## (21-30)-oriented hexagonal Zr3Ta2N4 surface (P63/mmc)
PBEsol results
electron work function: 3.26 eV

## Pt2Ga3Si (Pn-3m), (211) surface
r²SCAN results
electron work function: 4.49 eV

## (100)-oriented rock-salt TaC surface (Fm-3m)
r²SCAN results
electron work function: 3.59 eV
observed: TaC (Fm-3m): work function = 3.8 eV

## (001)-oriented tetragonal MoSi surface (P4/nmm)
r²SCAN results
electron work function: 4.33 eV

## RbK2I2 (P4/nmm), (112) surface
r2SCAN+rVV10 results
electron work function: 2.00 eV

## MgZnBi (P-3m1), (10-13) surface
r2SCAN+rVV10 results
electron work function: 4.20 eV

## TiCo2Be (P4/mmm), (101) surface
r²SCAN results
electron work function: 4.41 eV

## (10-13)-oriented trigonal TiCr3Al2 surface (P-3m1)
r²SCAN results
electron work function: 4.04 eV

## (021)-oriented orthorhombic TaNiB surface (Pmmn), spin-restricted
r²SCAN results
electron work function: 4.64 eV

## (011)-oriented monoclinic Fe6SiB surface (P21/m)
r²SCAN results
electron work function: 4.32 eV

## (021)-oriented hexagonal VAs surface (P63/mmc)
r2SCAN+rVV10 results
electron work function: 4.88 eV

## (001)-oriented monoclinic NiFe5B16N16S6 surface (C2)
r²SCAN results
electron work function: 5.28 eV